In₂Cu₂Sn₃ (#139) | MS1 | theoretical band gap 0.00 eV
BSe (#194) | v2-sregTM | density of states within about 0.2 eV of the Fermi level 0.185 states/eV per atom | mean Fermi velocity 10.44 10⁵ m/s
PdFe₂Te₄ (#12) | rMS-RPBEl | density of states within about 0.2 eV of the Fermi level 0.556 states/eV per atom | spin polarisation near the Fermi level -19.17 % | largest spin moment on one atom 1.408 μB
Pt₄In₃Al (#139) | r²SCAN | lowest optical phonon at the zone centre (negative if imaginary) 23.96 cm⁻¹
Nb3Fe2Ni (I4/mmm) | r²SCAN (remark: doubtful) | formation energy 0.04 eV/atom
CdIn₂Se₄ (#111), constrained to the MgIn₂Se₄ lattice | B3LYP | theoretical band gap 1.94 eV [observed: unstrained CdIn2Se4 (α, P-42m): band gap 1.55 eV (indirect, photoconductivity)]
Co₂PtNi₈ (#12) | EAM (force field) | lowest optical phonon at the zone centre (negative if imaginary) 105.8 cm⁻¹
Si3C2Ge (Cm), -1.5% biaxial strain in the (001) plane | r²SCAN | density of states within about 0.4 eV of the Fermi level 0.126 states/eV per atom
Ga₈Al₄AsPSb₁₀ (#8) | PBEsol | formation energy -0.13 eV/atom
HfTaNb4B8 (C2/m), +0.75% biaxial strain in the (001) plane | r²SCAN | theoretical band gap 0.00 eV
RbHgTlCl₆ (#149), constrained to the CsHgTlCl₆ lattice | r²SCAN | elastic constant C33 10.82 GPa | elastic constant C44 3.39 GPa | Poisson's ratio (Hill average) 0.355 | longitudinal speed of sound in a polycrystal 2.012 km/s | transverse speed of sound in a polycrystal 0.954 km/s | elastic Debye temperature 97.27 K
Eu₂Ta₂O₇ (#63) | PBE+U | theoretical gap between filled and empty bands at the mesh's k-points, which can be wider than the band gap (0 if under 0.1 eV) 0.57 eV
CsRbLa₂O₄ (#187), -2% [11̄00] uniaxial strain | LDA | energy relative to the unstrained cell 3.256 meV/atom | uniaxial stress, positive in tension -2.638 GPa
C₂₄H₁₀F₂₄N₁₀Co₂ (#2) | rVV10 | lowest optical phonon at the zone centre (negative if imaginary) 29.41 cm⁻¹
Ag₄AlSnSb₂ (#115), constrained to the Ag₄InSnSb₂ lattice | HSEsol | theoretical band gap 0.00 eV
KRuO₃ (#148) | MACE-MPA-0 (machine-learned potential) | formation energy -1.36 eV/atom